Within ωB97M-V/SMD//B3LYP-D4, the second transition state in the aqueous oxidation of the Ge-Si bond of Ge(SiH3)3-SiH3 (a cluster model of SiGe) by H2O2 with F⁻ (3 further explicit waters, etchant at 1 mol/L, its parts already together, multistep oxidation; at this point: Ge-O forms, Si-O forms, Ge-Si breaks and O-O breaks) is found to have a Wiberg bond order between the central Ge and the leaving Si of 0.17, a q_IAO(central Ge) of -0.49 e, a leaving Si atom charge (IAO) of 1.03 e and a Wiberg bond index of the forming Ge–O bond of 0.15. Within ωB97M-V/SMD//B3LYP-D4, INT1 of H2O2 oxidation of the Ge-Si bond in the SiGe cluster model Ge(SiH3)2(OH)-SiH3 in water (3 further explicit waters, etchant at 1 mol/L, multistep oxidation; at this point: with the bond whole) is found to have a Wiberg bond order between the central Ge and the leaving Si of 0.89, a q_IAO(central Ge) of 0.22 e and a leaving Si atom charge (IAO) of 0.61 e.